When a single tungsten adatom on Cu(100) whose surface layer is a quarter Mn is calculated with PBEsol (remark: not checked against measurements; a lower route may have been missed; the adatom is metastable, as it's lower once it enters or rearranges the surface; functionals disagree on its spin; the added element's arrangement is assumed), the E_exch, barrier for swapping with a top-layer atom is 0.793 eV.
We ran detailed balance with unit sticking on rev-vdW-DF2 on Mo((CH3)3CN)2(N(CH3)2)2 adsorbed on Si-terminated Mo3Si(110) (remark: this method missed its lab check on binding energies) and found that its log10(k_des/s⁻¹) at 200 °C is -8.1, its log10(k_des/s⁻¹) at 300 °C is -2.5 and its log10(k_des/s⁻¹) at 400 °C is 1.4.